Compound  Case  Method  Remark  Result
H-terminated Si(111) with one H per top-layer Si atom  etch step (*Si)SiF3 + HCl(g) → *SiH + SiClF3(g) (HCl breaking the last Si-Si back bond; once the site has reacted with 2 HF), 1.15 nm² supercell  transition-state theory on r²SCAN+rVV10  this method missed its lab check on barriers; a higher saddle may lie on the way; other bonds change too  log10 of the rate of crossing the barrier in s⁻¹ (from the gas at 1 Torr, per free site, 25 °C) -23.1; log10 of the rate of crossing the barrier in s⁻¹ (from the gas at 1 Torr, per free site, 250 °C) -11.8; log10 of the rate of crossing the barrier in s⁻¹ (from the gas at 1 Torr, per free site, 600 °C) -5.6; log10 of the rate constant of crossing the barrier in s⁻¹ (from the adsorbed state, 25 °C) -16.7; log10 of the rate constant of crossing the barrier in s⁻¹ (from the adsorbed state, 250 °C) -4.4
F/α-cristobalite SiO₂(101) at a coverage of 4.9 nm⁻²  etch step (*O)3SiF + ClF3(g) → (*O)2SiF2 + *OClF2 (ClF3 breaking the Si-O back bond), cell area 1.63 nm²  transition-state theory on r²SCAN+rVV10  this method missed its lab check on barriers; a lower path may exist  log10 of the rate of crossing the barrier in s⁻¹ (from the gas at 1 Torr, per free site, 25 °C) -7.3; log10 of the rate of crossing the barrier in s⁻¹ (from the gas at 1 Torr, per free site, 250 °C) -3.9; log10 of the rate of crossing the barrier in s⁻¹ (from the gas at 1 Torr, per free site, 600 °C) -1.9; log10 of the rate constant of crossing the barrier in s⁻¹ (from the adsorbed state, 25 °C) -1.8; log10 of the rate constant of crossing the barrier in s⁻¹ (from the adsorbed state, 250 °C) 3.8; log10 of the rate constant of crossing the barrier in s⁻¹ (from the adsorbed state, 600 °C) 6.7